First-principles data

| compound | symmetry | case | method | remark | result |
|---|---|---|---|---|---|
| β-Si3N4 | P63/m | interstitial C, net spin 1 μB at charge +1 and 2 μB at charge 0, in a metastable form at charge 0 | DD-r2SCAN | - | E(0/+1) - E_VBM 3.41 eV; E_CBM - E(0/+1) 3.54 eV |
| cyclo[CCCCHCH(O)CH]_ad + O_ad → cyclo[CCCCCH(O)CH]_ad + OH_ad on the (110) surface of Mo | - | - | harmonic transition-state theory on rev-vdW-DF2 | this method missed its lab check on barriers | log10 of the forward rate coefficient in s⁻¹ per surface site at 200 °C, for unit coverages of the reactants -3.7; log10 of the forward rate coefficient in s⁻¹ per surface site at 300 °C, for unit coverages of the reactants -0.7; log10 of the forward rate coefficient in s⁻¹ per surface site at 400 °C, for unit coverages of the reactants 1.3; log10 of the backward rate constant in site⁻¹ s⁻¹ at 300 °C and unit coverages 7.3 |
| SiCl₄ adsorbed on α-cristobalite SiO₂(101) with 4.9 Si-CH₃ per nm² | - | coverage 0.61 per nm², intact | HSE06-D3//r2SCAN+rVV10 | not checked against measurements | E_slab+ads − E_slab − E_ads,free -0.37 eV |
| F on O's site in amorphous In-Ga-Zn oxide (In:Ga:Zn = 3:2:1) | - | at an O site originally bonded to Zn at 2.01 Å, In at 2.04 Å, In at 2.10 Å | HISS | a learned potential made the glass; not checked against measurements; one site in one model | O-vacancy filling reaction energy vs. ½F₂ (q_empty = 0, q_filled = +1, EF at CBM, favorable below zero) -4.23 eV; O-vacancy filling reaction energy vs. ½F₂ (q_empty = +2, q_filled = +1, EF at CBM, favorable below zero) -4.69 eV |
| surface reaction Al(C₂H₅)(acac)(ads) → Al(C₂H₅)(ads) + acac(ads) on Al/Co-terminated CoAl(110) | - | acac: acetylacetonate | harmonic transition-state theory on rev-vdW-DF2 | this method missed its lab check on barriers; the program warned about an electronic state; the saddle has no imaginary mode on a rigid slab; DFT didn't follow the whole path | log10 of the forward rate constant in s⁻¹ at 200 °C 5.0; log10 of the forward rate constant in s⁻¹ at 300 °C 6.5; log10 of the forward rate constant in s⁻¹ at 400 °C 7.6 |
| gas-phase dissociative electron attachment e⁻ + SiMeI3 → SiMeI2 + I⁻ | - | - | CCSD(T)//ωB97X-D3(BJ) | not checked against measurements | 0 K thermochemical threshold energy 0.05 eV |
| rhombohedral barium titanate | R3m, no. 160 | Asᵢ center | hybrid DFT (HSE06) | - | dNN(As–O) at q = +5 1.72 Å; dNN(As–O) at q = +3 1.74 Å; dNN(As–O) at q = +1 1.84 Å; dNN(As–O) at q = -1 1.76 Å |
| 3C-silicon carbide | - | Ni_{C} center, charge +2, Ni relaxed off the site, like an interstitial beside a vacancy, no free-carrier scattering | r2SCAN + T-matrix and Boltzmann transport | this method missed its lab check on dopants that give free carriers; the defect's scattering is probably a little low; may not be converged in the phonon mesh | κ_lat(300 K) at a defect concentration of 1×10¹⁷ cm⁻³ 502 W m⁻¹ K⁻¹; κL at 300 K with 1 × 10¹⁸ defects/cm³ 477 W m⁻¹ K⁻¹; lattice heat conductivity for 1 × 10¹⁹ defects per cubic centimeter at 300 K 360 W m⁻¹ K⁻¹; κ_latt(300 K) at a defect concentration of 1×10²⁰ cm⁻³ 177 W m⁻¹ K⁻¹ |
| H-terminated Si(100)-(2×1), one H per surface dimer atom | - | reaction Si-H* + TiBr4 → Si-Br* + TiHBr3, 1.18 nm² cell | rev-vdW-DF2//r2SCAN+rVV10 | not checked against measurements | reaction energy to the adsorbed products, relative to the separated reactants 0.56 eV; overall energy change of reaction from isolated reactants to isolated products 0.96 eV; gaseous product desorption energy 0.40 eV |
| Ti solute at the Ru(0001)∥bcc-Ta(110) CSL interface | - | one solute atom per 0.76 nm², matched at 6:5 surface cells, rotated by 19.5°, Ta strained by 0.2% and -1.8% | DFT (r2SCAN) | this method missed its lab check; an idealized interface, with no sites tried inside the Ta; the conductor would break within itself first | Δ(2γ_int) per solute atom in the Rice-Wang model, solute on the Ru fracture surface (negative = embrittling) -0.24 eV; solute-induced change in work of separation, with the solute on the Ru side after fracture -0.05 J/m2 |
| clean TiN(100) | - | bis(ethylcyclopentadienyl)ruthenium adsorbed on a full inhibitor layer of trimethoxy(propyl)silane (bound by Si(nPr)(OMe)3 → SiC5H13O2* + CH3O*; 1.7 per nm²), 1.78 nm² cell, gas at 10 Pa | transition-state theory on rev-vdW-DF2//r2SCAN+rVV10 | not checked against measurements; its electronic state is in doubt; with estimated vibrations | log₁₀ of the equilibrium fractional surface coverage of the undissociated molecule at 250 °C, reactions excluded -9.5 |
| Co + Ag system (two neutral atoms in free space) | - | lowest electronic state found, head-on collision, by centre-of-mass energy | scalar-relativistic Hartree-Fock | not checked against measurements | closest-approach distance at 1 eV 2.160 Å; closest-approach distance at 3 eV 1.933 Å; closest-approach distance at 10 eV 1.646 Å; closest-approach distance at 30 eV 1.373 Å; closest-approach distance at 100 eV 1.076 Å; closest-approach distance at 300 eV 0.827 Å |